First-principles data

* nickelous oxide, 2D slab: DFT (PBE) magnetic moment per atom 0.51 μ_B/atom
* MgSn5O6 (Cm): PBE+D3(BJ) atomic volume 17.2 Å³ per atom
* lead zirconate titanate 50/50 (P4/mcc, no. 124): DFT (PBEsol) atomic volume 13.0 Å³ per atom
* AlCo3 (P-6m2, no. 187), on the lattice of FeCo3: WC calculated bandgap 0.00 eV
* Si3Ge (P-4m2, no. 115): MACE-MPA-0 (machine-learned potential) atomic volume 21.1 Å³ per atom
* Co6HfZr2Si6 (C2/m), -1.6% biaxial strain in the (001) plane: r2SCAN meta-GGA atomic volume 12.9 Å³ per atom
* HgZnSTe (P3m1), at 6 GPa: DFT (PBEsol) (remark: without LO-TO splitting) highest-frequency Γ mode without LO–TO splitting 295 cm-1
* K2Mn4O9 (P4_2/m, no. 84): PBE+U maximum local spin moment 3.010 Bohr magnetons